Ti-Rh compound Ti3Rh [Pm-3n] by r2SCAN meta-GGA => average Bader charge of Ti 0.83 e, average Bader charge of Rh -2.50 e
Ba-Sr-Mg compound BaSrMg2 [Cm] by r2SCAN meta-GGA => average Bader charge of Ba 0.81 e, average Bader charge of Sr 1.10 e, average Bader charge of Mg -0.95 e
C12H9I2N3Pb [Cc] by r2SCAN+rVV10 => average Bader charge of Pb 1.13 e, average Bader charge of C 0.22 e, average Bader charge of N -1.33 e, average Bader charge of H 0.16 e, average Bader charge of I -0.60 e
Sc-Mg-Ag compound Sc5MgAg3 [P63/mcm] by r2SCAN meta-GGA => average Bader charge of Sc 1.34 e, average Bader charge of Ag -2.53 e
cobalt palladium selenide Co4PdSe8 [F-43m] by r2SCAN meta-GGA => average Bader charge of Co 0.54 e, average Bader charge of Pd 0.13 e, average Bader charge of Se -0.28 e
rubidium cerium magnesium selenide Rb3Ce3MgSe8 [R-3m] by r2SCAN+rVV10 => average Bader charge of Rb 0.80 e, average Bader charge of Ce 1.87 e, average Bader charge of Mg 1.69 e, average Bader charge of Se -1.21 e
cesium lithium beryllium iodide CsLiBeI4 [P21/m] by r2SCAN+rVV10 => average Bader charge of Cs 0.84 e, average Bader charge of Li 0.90 e, average Bader charge of Be 1.62 e, average Bader charge of I -0.84 e
Y4SiCBi [Cmcm] by r2SCAN meta-GGA => average Bader charge of Y 1.63 e, average Bader charge of Si -2.29 e, average Bader charge of C -2.31 e, average Bader charge of Bi -1.93 e
La-Ni-Sn compound La6NiSn2 [Fm-3m] by r2SCAN meta-GGA => average Bader charge of La 0.89 e, average Bader charge of Ni -1.52 e, average Bader charge of Sn -1.91 e
Y6C3S [P21/m] by r2SCAN meta-GGA => average Bader charge of Y 1.45 e, average Bader charge of C -2.35 e, average Bader charge of S -1.64 e
Sc-Pd compound ScPd5 [P-62m] by r2SCAN meta-GGA => average Bader charge of Sc 1.67 e, average Bader charge of Pd -0.33 e
Mg-Au compound Mg4Au [I4/m] by r2SCAN meta-GGA => average Bader charge of Mg 0.88 e, average Bader charge of Au -3.53 e